## rhombohedral Fe3Ge2V2 (R3m)
r2SCAN meta-GGA results
band center of the strongest IR absorption: 264 cm-1
integrated molar absorption coefficient of the strongest IR band: 3772 km/mol
combined IR intensity of all vibrational modes: 13858 km/mol
highest infrared-active longitudinal optical mode frequency: 398 cm-1

## triclinic GaInSe2Te2Zn (P1), for T = 600 K
r2SCAN+rVV10 results
ω at 50% κ_ph accumulation (100 nm grains): 36 cm-1
ω at 90% κ_ph accumulation (100 nm grains): 68 cm-1

## NiGaCr4S8 (F-43m)
r2SCAN meta-GGA results
mean Ni on-site force constant: 115 N/m
mean Ga on-site force constant: 164 N/m
mean Cr on-site force constant: 190 N/m
mean S on-site force constant: 166 N/m

## T-La2CuO4 (I4/mmm)
r2SCAN meta-GGA results
pressure coefficient of the highest-frequency mode: 8.5 cm-1/GPa
mode Grüneisen parameter γ(ω_max): 1.97
lowest mode Grüneisen parameter γ_i, excluding modes below 50 cm-1: 0.94
K_0: 161 GPa
experiment: La2CuO4 (orthorhombic, Cmce): bulk modulus 135 GPa (powder, neutron diffraction)

## tetragonal CrO6PdSn (P42nm), for T = 300 K
r2SCAN meta-GGA results
50% thermal conductivity accumulation frequency: 90 cm-1
90% thermal conductivity accumulation frequency: 193 cm-1

## monoclinic Al3FO4 (Cc)
r2SCAN meta-GGA results
calculated nonpolar reference bandgap: 5.05 eV

## orthorhombic Al2Ca3Ge2 (Immm)
HSE06+SOC results
intrinsic σ/τ at 300 K: 160 ×10¹⁸ per Ω m s
intrinsic σ/τ at 600 K: 160 ×10¹⁸ per Ω m s
intrinsic σ/τ at 900 K: 150 ×10¹⁸ per Ω m s

## Ba3In2MoO9 (Immm)
r2SCAN meta-GGA results
maximum phonon frequency: 800 cm-1
average phonon frequency ⟨ω⟩: 283 cm-1
Θ_D from the first moment of the phonon DOS: 543 K
maximum phonon gap: 46 cm-1
zero-point vibrational energy: 52.7 meV per atom
specific heat at constant volume at 298 K: 0.352 J/g·K

## triclinic Bi6CaO20P4 (P-1), for T = 300 K
r2SCAN meta-GGA results
ω at 50% κ_ph accumulation (100 nm grains): 39 cm-1
ω at 90% κ_ph accumulation (100 nm grains): 262 cm-1

## tetragonal CaTe2 (I4/mcm)
r2SCAN+SOC results
remark: The undoped crystal's own electrons and holes change the coefficient by 10 μV/K or more up to 10¹⁸ per cm³ at 300 K, up to 10¹⁹ at 600 K and up to 10²⁰ at 900 K, and the second set's often at heavier doping and lower temperature too. Those values, of which some even have their sign reversed, hang on the gap, and on giving electrons and holes the same relaxation time. r2SCAN usually makes a gap too narrow. HSE06 gives these bands a gap of 0.58 eV
undoped conductivity σ along lattice vector a divided by scattering time τ at 300 K: 0.028 ×10¹⁸ per Ω m s
undoped conductivity σ along lattice vector a divided by scattering time τ at 600 K: 1.1 ×10¹⁸ per Ω m s
undoped conductivity σ along lattice vector a divided by scattering time τ at 900 K: 4.7 ×10¹⁸ per Ω m s
intrinsic c-axis conductivity normalised by the relaxation time τ at 300 K: 0.0044 ×10¹⁸ per Ω m s
intrinsic c-axis conductivity normalised by the relaxation time τ at 600 K: 0.16 ×10¹⁸ per Ω m s
intrinsic c-axis conductivity normalised by the relaxation time τ at 900 K: 0.65 ×10¹⁸ per Ω m s

## tetragonal IOPr (P4/nmm)
r2SCAN+rVV10 and r2SCAN results
band center of the strongest IR absorption: 345 cm-1
integrated molar absorption coefficient of the strongest IR band: 1333 km/mol
combined IR intensity of all vibrational modes: 1788 km/mol
highest infrared-active longitudinal optical mode frequency: 536 cm-1

## Ruddlesden–Popper O10Ru3Sr4 (Cmce)
r2SCAN meta-GGA results
remark: In frozen waves, with the same functional and other k-points, the mode nearest to the one at 446 cm⁻¹ lies at 422, so that frequency is doubtful
percentage change in lattice constant a for a volume change of 1%: 0.33
per cent change in b-axis length for a unit-cell volume change of 1 per cent: 0.33
percent c-axis strain at 1% volumetric strain: 0.33

## CrTeS4 (P2/m), at 300 K
r2SCAN+rVV10 results
median mean free path Λ of thermal energy carriers: 60 nm
median group velocity v_g of the heat carriers: 3.1 km s⁻¹
median heat-carrier lifetime: 17 ps

## In2Te3 (Cc)
r2SCAN+rVV10 and r2SCAN results
remark: signs depend on the cell's orientation
e31 coefficient: 0.20 C/m²
e32 coefficient: 0.12 C/m²
e33 coefficient: -0.02 C/m²
e35 coefficient: -0.07 C/m²

## orthorhombic Cl2CuK2O4S (Pnma)
r2SCAN meta-GGA results
square root of the a-axis mean-square displacement of O at 298 K: 0.147 Å
O rms displacement from equilibrium along b, ⟨u_b²⟩^(1/2), at 298 K: 0.169 Å
r.m.s. amplitude of thermal vibration of O along the c-axis at T = 298 K: 0.147 Å

## Tb2Ti2O5S2 (I4/mmm)
r2SCAN meta-GGA results
vibrational free energy at 50 K: 58 meV per atom
vibrational free energy at 100 K: 56 meV per atom
vibrational free energy at 200 K: 46 meV per atom
vibrational free energy at 298 K: 27 meV per atom
vibrational free energy at 600 K: -68 meV per atom
vibrational free energy at 1000 K: -251 meV per atom

## tetragonal Mg2N4WZn (I-42m)
r2SCAN meta-GGA results
highest infrared-active longitudinal optical mode frequency: 848 cm-1

## rhombohedral O9Sc4Sr3 (R3)
r2SCAN meta-GGA results
low-frequency dielectric constant: 31.8

## Sr6Ni5O15 (R32)
r2SCAN+U results
specific heat at constant volume at 298 K: 0.478 J/g·K

## tetragonal AgCdCuGeSe4 (I-4)
HSE06+SOC results
intrinsic σ/τ at 600 K: 0.0021 ×10¹⁸ per Ω m s
intrinsic σ/τ at 900 K: 0.048 ×10¹⁸ per Ω m s

## CuAlSeS (I212121)
r2SCAN meta-GGA results
high-frequency dielectric constant: 6.47
phonon contribution to the static permittivity: 1.96
refractive index: 2.54
Δn: 0.009
reflectivity below the band gap: 0.190
electronic polarisability: 12.3 Å³ per formula unit

## TiS (P-6m2)
r2SCAN meta-GGA results
one-dimensional rms displacement of Ti atoms at 298 K: 0.058 Å
one-dimensional rms displacement of S atoms at 298 K: 0.061 Å

## natrolite (Na2Al2Si3O10·2H2O)
r2SCAN meta-GGA results
n_a: 1.479
refractive index for polarisation parallel to the b-axis: 1.482
refractive index for light polarized along the c axis: 1.491
experiment: refractive index 1.48 (natrolite, mean of principal indices), refractive index 1.48 (natrolite, at 589 nm, single value)

## tetragonal Cd4MgO5 (I4/m), electrons
HSE06+SOC results
thermopower at 900 K for a doping level of 1e+18 cm⁻³: -432 uV/K
thermopower at 900 K for a doping level of 1e+19 cm⁻³: -240 uV/K
thermopower at 900 K for a doping level of 1e+20 cm⁻³: -87 uV/K